| formula | space group | case | theory | remark | result |
|---|---|---|---|---|---|
| YMgCu4 | F-43m | dilute Si solute | DFT (r2SCAN) | it replaces Cu; with a chemical potential of -0.24 eV for the replaced atom | heat of solution from its element -0.95 eV |
| BaSr2F6 | I4/mmm | Li-for-Sr substitution (Li_Sr) | r2SCAN with HSE06 band edges | further charges may be stable | unpaired electrons (charge 0) 1; unpaired electrons (charge -1) 0.00 |
| Pd3Te2 | R32 | - | DFT (r2SCAN) | - | states at Fermi level with spin-orbit coupling 0.34 per eV per atom |
| ordered Sc0.5Al0.5N | Pmc2_1 | Zr-for-Sc substitution (Zr_Sc) | hybrid DFT (HSE06) | further charges may be stable | transition level above valence band (+1/-1) 3.90 eV; transition level below conduction band (+1/-1) 0.32 eV |
| BaTeO3 | P2_1/m | N-for-O substitution (N_O), reduced coordinates (0.85, 0.25, 0.89), position 2e | hybrid DFT (HSE06) | further charges may be stable | transition level above valence band (+3/+1) 1.28 eV; transition level below conduction band (+3/+1) 2.61 eV; transition level above valence band (+1/-1) 1.86 eV; transition level below conduction band (+1/-1) 2.04 eV |
| CaIr2P2 | P3_221 | (10-11) surface plane, Ir-terminated, with P beneath and, on the other side, P-terminated, with Ir beneath | DFT (r2SCAN) | - | mean surface energy 1.41 J/m²; mean tensile surface stress averaged over directions 0.8 N/m |
| ScGeSbO6 | P4_2nm | Zr-for-Sc substitution (Zr_Sc), defect formation energy minimized over growth conditions | r2SCAN with HSE06 band edges | further charges may be stable | formation energy with Fermi level at valence band top (charge +1) -1.93 eV; formation energy with Fermi level at valence band top (charge -1) 5.35 eV |
| h-BN | - | N–Mg complex (N_B–Mg_B) | hybrid DFT (HSE06) | Mg_B–N_B(-2) has rearranged away from the named sites; some electrons of Mg_B–N_B(-2) may be the host's own; the host may rearrange around Mg_B–N_B(-2) | net spin moment (charge -2) 1 μB |
| Zn2OS | I-42d | vacancy on the Zn sublattice (V_Zn), defect formation energy minimized over growth conditions | r2SCAN with HSE06 band edges | further charges may be stable | formation energy with Fermi level in mid gap 2.56 eV |
| BaAl2(P2O7)2 | P-1 | C on O's site, site 2i at 0.23 0.64 0.98, in the growth that favours it most | r2SCAN with HSE06 band edges | - | formation energy with Fermi level in mid gap 5.26 eV |
| CsEuS2 | R-3m | (0001) surface, ending in half a plane of Cs over S | r2SCAN+rVV10 | - | surface energy 0.53 J/m² |
| ordered GaSb0.75As0.25 | P-43m | (100) surface plane, terminated by a half-occupied layer of Sb, with 2 Ga beneath, from the bulk band edges | r2SCAN+rVV10 | - | ionization potential 4.78 eV |
| ordered Hf0.75Zr0.25O2 | P-1 | native Hf interstitial (Hf_i) | r2SCAN with HSE06 band edges | - | transition level above valence band (+4/+3) 3.29 eV; transition level below conduction band (+4/+3) 2.22 eV; transition level above valence band (+3/+2) 3.86 eV; transition level below conduction band (+3/+2) 1.65 eV; transition level above valence band (+2/+1) 4.16 eV; transition level below conduction band (+2/+1) 1.35 eV |
| CaCu3Co4O12 | Im-3 | neutral vacancy on the Co sublattice (V_Co), cobalt chemical potential at its upper limit | r2SCAN+U | - | formation energy 5.13 eV |
| Ba2TiSnO6 | Fm-3m | F-for-O substitution (F_O) | r2SCAN with HSE06 band edges | further charges may be stable | zero phonon line (hole capture at charge 0) 3.61 eV; relaxation energy (hole capture at charge 0) 0.87 eV; mean phonon energy (hole capture at charge 0) 80 meV; lower bound on the Huang Rhys factor (hole capture at charge 0) 10.8; classical barrier to nonradiative capture (hole capture at charge 0) 2.16 eV; emission peak if radiative (hole capture at charge 0) 2.74 eV |
| beta-Ga2O3 | C2/m | Cl on O's site next to N on O's site | PBE0 | - | binding energy (positive if they attract) (Cl_O(+1) + N_O(+1) → Cl_O–N_O(+2)) -0.26 eV; binding energy (positive if they attract) (Cl_O(+1) + N_O(0) → Cl_O–N_O(+1)) 0.05 eV; binding energy (positive if they attract) (Cl_O(+1) + N_O(-1) → Cl_O–N_O(0)) 0.68 eV |